Simulation summary

At the DFT-LDA level, an As_Te center (next to 1 In and 2 Sb) in a sheet of BiInSb2Te6 (substituted fraction x = 1/12) (remark: doubtful) shows a work function of 5.4 eV.